First-principles data

MgSc3S (Pm-3m), substitutional Mn impurity at the Mg site, 1 in 8 by BLYP (remark: doubtful: it includes the strain energy of another functional's geometry) → energy of substitution 1.08 eV
RbLi2F3(100) (I4/mmm), 3.8 Å film by DFT (PBEsol) → ionization potential (IP) 6.92 eV
cubic KTO, substitutional Zr impurity at the Ta site, 1 in 8 by DFT (PBEsol) (remark: doubtful) → net spin magnetic moment per cell 0.312 μ_B, maximum spin magnetic moment on a single atom 0.028 μ_B
ScTiNi2Pd4 (P-4m2) by r2SCAN meta-GGA → density of electronic states g(E) within roughly 0.4 eV on either side of the Fermi level 0.676 states/eV per atom, mixing energy relative to ScTiPd6 and ScTiNi6 in the P4/mmm structure 29.46 meV atom⁻¹